formula	symmetry	case	measured	functional	result
Ba3Sr15Ni2	R3m, #160	-	-	DFT (r2SCAN)	density 2.92 g/cm³; cohesive energy 2.10 eV/atom; states at Fermi level 0.83 per eV per atom
Mg3Be2Te5	P21, #4	-	-	hybrid DFT (HSE06)	calculated least direct gap 3.58 eV
Bi2CoMnO6	P21/c, #14	-	-	r²SCAN+U	volume 11.8 Å³/atom
Rb4Fe4O7Cl2	P-3	-	-	DFT-PBE	calculated band gap 1.57 eV
Na6TaNbSe8	P-4, #81	-	-	hybrid DFT (HSE06)	calculated least direct gap 2.27 eV; density 4.09 g/cm³; energy above competing phases 2 meV/atom
kagome FeSn	-	-	ordered moment 1.55 μB (for Fe, 4.2 K)	DFT (r2SCAN)	largest atomic moment 2.60 μB; magnetisation 0.76 T; size of the spin polarisation at Fermi level 7 %; lead of parallel spins over the best other order 12 meV per magnetic atom
Ac2SiI2	R-3m, #166	-	-	r²SCAN+D4	magnetic moment 0.00 μB/atom
Ta2CrB6	P6/mmm, #191	-	-	DFT (r2SCAN)	shear modulus 210.9 GPa; Young's modulus 504 GPa
Na2Li2HgAs2	P63/mmc	no spin	-	DFT (r2SCAN)	volume 24.5 Å³/atom
CsCd3AlTe5	Cm	-	-	DFT (r2SCAN)	magnetic moment 0.00 μB/atom
CsCrBr3	Cmcm, #63	-	-	r²SCAN+rVV10	largest atomic moment 3.49 μB; magnetisation 0.00 T
CrNb3Se6	P6322, #182	-	-	DFT-PBE	largest atomic moment 2.83 μB; magnetisation 0.17 T; size of the spin polarisation at Fermi level 90 %; lead of parallel spins over the best other order 22 meV per magnetic atom
YAgSe2	P-3m1, #164	-	-	HSEsol	volume 23.3 Å³/atom
RbBF4	I41/amd, #141	-	-	DFT (r2SCAN)	density 3.22 g/cm³; energy above competing phases -287 meV/atom; cohesive energy 4.96 eV/atom
MgMn4O8	Imm2	-	-	r²SCAN+U	magnetic moment 0.00 μB/atom
CsPdBr3	Ibam	-	-	r²SCAN+rVV10	volume 34.0 Å³/atom
Gd2NH3	P-3m1	-	-	DFT (r2SCAN)	volume 10.9 Å³/atom
K2Te3	Pnma	-	-	r²SCAN+rVV10	energy above competing phases -29 meV/atom
EuLuSb	I4/mmm, #139	-	-	DFT (r2SCAN)	largest atomic moment 7.00 μB; magnetisation 1.03 T; size of the spin polarisation at Fermi level 68 %; lead of parallel spins over the best other order 28 meV per magnetic atom
NaLiAl2Se4	I-4	-	-	HSEsol	volume 24.6 Å³/atom
double perovskite Ba2NiWO6	-	-	-	r²SCAN+U	magnetic moment 0.00 μB/atom
CuNiMn6O12	R-3, #148	-	-	the learned potential PET-OMATPES, at its own relaxed structure and not DFT's	volume in a learned potential, at its own relaxed structure 9.50 Å³ per atom; formation energy in a learned potential, at its own relaxed structures -1.790 eV per atom; energy above rivals in a learned potential, at its own relaxed structures 79 meV per atom
Li5Cr2H12	C2/m, #12	-	-	DFT (r2SCAN)	density 1.57 g/cm³; energy above competing phases 30 meV/atom; cohesive energy 2.52 eV/atom
CaMnGe2O6	C2/c	-	-	DFT (r2SCAN)	density 4.51 g/cm³; energy above competing phases -7 meV/atom; cohesive energy 5.24 eV/atom